| Formula | Symmetry | Case | Method | Remark | Result |
|---|---|---|---|---|---|
| an O vacancy holding one H in amorphous In-Hf-Zn oxide (In:Hf:Zn = 3:1:2) | - | - | HSE06 (relaxed in HSE06) | a learned potential made the glass; not checked against measurements; the RPA puts such levels lower in energy; some of its traps are shallow in r2SCAN, and may ionise in a larger cell; at some sites another trap is over 1 eV lower | standard deviation of the (+1/-1) charge transition level over sites 0.36 eV; site-to-site variation (standard deviation) of the +1/-1 level, after any energetically favorable hop at each charge 0.31 eV |
| In-Ga-O in the amorphous phase (In:Ga at. ratio 3:1) | - | In atom (neighbours O at 2.10, 2.13, 2.14, 2.22 and 2.24 Å; H at 1.97 Å; nearest metal In at 3.15 Å; 1.97 Å from the defect) at an O vacancy holding one H (charge +1; as H on metal; the missing O was bonded to 3 In; nearest metals In at 2.2 Å, In at 2.5 Å, In at 2.6 Å, In at 2.8 Å and Ga at 3.0 Å) | HSE06 on r2SCAN geometries | such values missed their lab check, which had only other elements; a learned potential made the glass | quadrupole coupling constant C_Q of ¹¹⁵In -94 MHz; electric field gradient asymmetry parameter 0.82 |
| In-Zn-O in the amorphous phase (In:Zn at. ratio 1:3) | - | O atom (bonded to 3 Zn; to 4 Zn without the defect; 2.90 Å from the defect) at an O vacancy with one H 3.4 Å away (charge -1; as H on metal; the missing O was bonded to 4 Zn; the metals nearest to the vacant site are In at 1.8 Å, Zn at 1.9 Å, Zn at 1.9 Å, Zn at 2.7 Å and Zn at 3.1 Å) | r²SCAN | such values missed their lab check; a learned potential made the glass; it may ionize in a larger cell; metals trap two of the electrons, and in HSE06 such forms are almost never as stable as charge +1 | nuclear quadrupole coupling constant C_Q of ¹⁷O 4.27 MHz; electric field gradient asymmetry parameter 0.41 |
| gaseous Ta(CH2SiMe3)Cl3 | - | name: trichloro(trimethylsilylmethyl)tantalum | ωB97M-V//ωB97X-D3(BJ) | not checked against measurements | adiabatic ionization potential 6.50 eV |
| HZO | Pc | N–F defect pair (N_{O}–F_{O}), polar orthorhombic phase, Hf and Zr in alternate (001) planes, charge +1, spin 1/2, on the O site with 1 Hf and 2 Zr at a mean 2.11 Å and the O site with 2 Hf and 1 Zr at a mean 2.11 Å, about C1 symmetry, nucleus: F with 2 Zr at 2.14 to 2.29 Å and 1 Hf at 2.31 Å, part of the defect, 2.85 Å from the atom with the most spin | r2SCAN on HSE06 geometries | this charge is never the stable one | integrated spin magnetization in the atom's Voronoi volume -0.002 electrons |
| (111)-oriented bixbyite In2O3 with a hydroxylated surface (bridging OH: 3.4 nm⁻²) | - | band of the O-H stretch of hydrogen-bonded OH bonded to three In (one mode per cell) at the reacting site after the step O-H* + HfCl4 → O-HfCl3* + HCl, 1.8 nm² cell | rev-vdW-DF2 | not checked against measurements; noisy force constants; the product may have lower forms | IIR per cell (E ⊥ surface) 160 km/mol |
| regular Sn-Al bond with added 2 H near the interface of amorphous Al2O3 on SnO(001) | - | 0.7 Å into the SnO from interface 1 | r2SCAN+rVV10 | one site in one model; shallow levels aren't counted; the passivant doesn't stay bonded at the defect; the defect moves or rebonds away from this site | q (E_VBM ≤ EF ≤ E_CBM, SnO) 2 e |
| ditantalum nitride | P-31m | S at a vacancy trap on the N sublattice, the lowest of the inequivalent N sites, S next to 6 Ta, including the vacancy's formation, S taken from H2S with release of H2, removed N referred to the pure element | RPBE on rescaled r2SCAN geometries | not checked against measurements | solution energy without ZPE correction 3.32 eV; solution energy including r2SCAN zero-point energy 3.28 eV |